Computed values

## RhPd3Sn4 [Pm]
r2SCAN results
elastic stiffness C44: 53.3 GPa
elastic stiffness C55: 75.3 GPa
elastic stiffness C66: 83.9 GPa
elastic stiffness C15: 0.5 GPa
elastic stiffness C25: -2.3 GPa
elastic stiffness C35: 1.6 GPa

## NaMgBO3 [C2/c]
r2SCAN results
elastic stiffness C46: -16.4 GPa